We ran DFT (PBEsol) on WMo$_2$Ge$_6$ (001) [Fmmm] (slab thickness = 14.0 Å) and found that its density of electronic states g(E) within roughly 0.2 eV on either side of the Fermi level is 0.609 states/eV per atom. When BaPdCuSi [R3m] is calculated with r2SCAN meta-GGA, the density of electronic states g(E) within roughly 0.2 eV on either side of the Fermi level is 0.397 states/eV per atom and the mean Fermi velocity ⟨v$_F$⟩ is 6.455 10⁵ m/s.